Calculated properties

We ran HSE on a (0001) slab of InZn2La4 in #166 (8.4 Å thick) and found that its work function φ is 2.30 eV.
When a neutral As monovacancy (VAs) (next to 3 Al and 1 In) in Al2InAs3 in #36 (periodic cell with 36 atoms) is calculated with r2SCAN+D3(BJ)-ATM, the theoretical max. energy gap near EF is 0.682 eV and the theoretical HOMO-LUMO gap is 0.000 eV.
We ran optB88-vdW on a (001) slab of CoY6Br10 in #2 (8.4 Å thick) and found that its ionisation energy is 3.96 eV.
We ran HSE on Ge substituting for Co in Co2HfSi2 in I4/mmm (1 in 10) and found that its density of states N(E) averaged over approximately EF ± 0.4 eV is 0.326 states/eV per atom.
We ran optB88-vdW on a neutral Al antisite on the B site (AlB) in Al2ScB6 in #191 (54-atom host supercell, chemical potentials taken from the elemental phases) (remark: doubtful: it includes the strain energy of another functional's geometry) and found that its E_form is 3.93 eV.
When Cu substituting for Mg (CuMg) (site 1 of 2) in Pt12Mg3Ge in #123 (substituted fraction x = 1/6) is calculated with r²SCAN, the energy of substitution is 2.03 eV.
When Sn2Pb3MgS6 in #156 is calculated with r²SCAN, the cell parameter a is 4.089 Å and the cell parameter along the c axis is 20.28 Å.
We ran HISS+SOC on a (100) slab of Nb2HfSi2 in #127 (13.6 Å thick) (remark: doubtful: it includes the strain energy of another functional's geometry) and found that its surface energy per unit area is 3.02 J/m^2.
We ran HISS on Ti substituting for vanadium (Ti_V) in VMg2O4 in #227 (substituted fraction x = 1/4) and found that its net spin magnetic moment per cell is 3 μ_B and its largest atomic spin magnetic moment is 0.814 μ_B.
We ran r²SCAN on TiNb2Al2 in P4/mbm and found that its density of states N(E) averaged over approximately EF ± 0.4 eV is 0.725 states/eV per atom.
When a (100) slab of AlPt2Sc3 in #71 (5.3 Å thick) is calculated with r²SCAN, the density of states N(E) averaged over approximately EF ± 0.2 eV is 0.690 states/eV per atom.
When Ba2TiSnO6 in Fm-3m is calculated with optB88-vdW, the GH is 99.21 GPa, the E_Hill is 243.0 GPa, the energy of mixing ΔE_mix (reference states: BaTiO3 and BaSnO3, both in space group P4mm) is -4.671 meV per atom, the Poisson's ratio (Voigt–Reuss–Hill average) is 0.225, the polycrystalline longitudinal sound velocity is 6.611 km/s and the shear sound speed (polycrystalline) is 3.939 km/s.
We ran MVS on Ag2Au9Pd in #123 and found that its density of states N(E) averaged over approximately EF ± 0.4 eV is 0.262 states/eV per atom.
When a (110) slab of Cs2RuCl6 (cesium hexachlororuthenate(IV)) in #225 (10.7 Å thick) is calculated with r2SCAN+D3(BJ), the ionisation energy is 5.95 eV.
When Cu4Nb4TaSi4 in #87 is calculated with r²SCAN, the cell parameter a is 10.16 Å and the cell parameter along the c axis is 3.593 Å.
When Mg substituting for In (MgIn) (7-fold site) in In4Pt3 in #166 (substituted fraction x = 1/16) is calculated with GGA-PBEsol, the density of states N(E) averaged over approximately EF ± 0.4 eV is 0.407 states/eV per atom.